Computed values

When NiCuAl in Cm ([001] axis strained by +2.4%, remaining dimensions unchanged) is calculated with EAM (force field) (remark: doubtful: it relaxed to a cell whose proportions differ from the given one's by over 8%), the E_strain is 2.527 meV/atom and the uniaxial stress (tension positive) is 2.562 GPa.
We ran DFT (PBE) on tungsten mononitride in P6₃/mmc and found that its heat of formation is -0.38 eV per atom. As measured, WN (δ, WC-type, P-6m2) has a formation enthalpy of -24.5 kJ/mol, or -0.127 eV/atom (298 K).
We ran DFT (PBEsol) on ordered Sn₀.₇₅Si₀.₂₅O₂ in R-3 (+2.4% (0001) biaxial strain, out-of-plane dimension fixed) (remark: doubtful) and found that its relative permittivity εr (electronic contribution, averaged over directions) is 5.996 and its n∞ (orientational average) is 2.449.
We ran rSCAN on NdAu₂Ge₂ in I4/mmm and found that its cell volume per atom is 20.7 Å³/atom.
We ran HSE06@PBE on Pb₂Hg₂S₃Se in P3m1 (P = 1.5 GPa) (remark: doubtful: the step to a band edge, which was taken from another method's bands, may not hold here) and found that its theoretical lowest direct bandgap is 1.075 eV.
When Rb₂SBr₃I₃ in R3m (sheared by +1.5% between the [0001] and [1-100] axes) is calculated with DFT-LDA, the theoretical lowest direct bandgap is 0.752 eV.
When InGaAl₄N₆ in P3m1 is calculated with PET-MAD-S 1.6 (machine-learned potential), the cell volume per atom is 11.4 Å³/atom.
When a 2D sheet of HfSSe (uniaxial ε = -1.6% along the shortest lattice translation) is calculated with DFT (PBE), the E_strain is 2.539 meV/atom and the uniaxial membrane stress (negative in compression) is -1.315 N/m.